First-principles data

According to DFT-PBEsol, PdRuCo₈ (space group P2/m, monoclinic) (-3% (010) biaxial strain) has a volume of 11 Å³ per atom.

At the DFT-PBEsol level, MgFeF₄ (space group Cmmm, orthorhombic) shows a formation energy of -2.7 eV per atom.

At the DFT-PBEsol level, NiAl₃ (space group I4/mmm, tetragonal) shows a calculated band gap of 0.0 eV. In experiments on NiAl3 (Pnma), the band gap is 0 eV (metallic, no gap).

At the PW91 level, MgCd₃S₂Se₂ (space group Cm, monoclinic) ((001) biaxial strain, ε_∥ = -3%, ε_⊥ = 0) shows an electron effective mass of 0.14 electron masses.